Simulation summary

| Formula | Method | Interfacial energy γ [J/m²] |
|---|---|---|
| AuZn on Ge(110) | r²SCAN | 0.70 |
| IrO2 on GaN(0001) | r²SCAN | -1.44 |
| VNi2 on SiGe(110) | r²SCAN | 0.16 |
| VIr on 4H-SiC(0001) | r²SCAN | 1.24 |
| Ti3AlC2 on 6H-SiC(0001) | r²SCAN | -1.74 |
| YPb3 on Si(100) | r²SCAN | 0.55 |
| ScAu on Ge(111) | r²SCAN | 0.01 |
| V3Rh on GaN(0001) | r²SCAN | 0.89 |
| TaRh3 on ZnO(10-10) | r²SCAN | 1.89 |
| ScIr2 on 4H-SiC(000-1) | r²SCAN | 0.90 |
| V2C on AlGaN2(0001) | r²SCAN | 1.09 |
| HfMo2 on H-terminated diamond(100) | r²SCAN | 2.81 |
| PdTe on α-Ga2O3(0001) | r²SCAN | 1.41 |
| AuAl2 on 4H-SiC(000-1) | r²SCAN | 2.03 |
| Ni3Sn4 on InGaAs2(110) | r²SCAN | 0.77 |
| CoAl on diamond(110) | r²SCAN | 3.89 |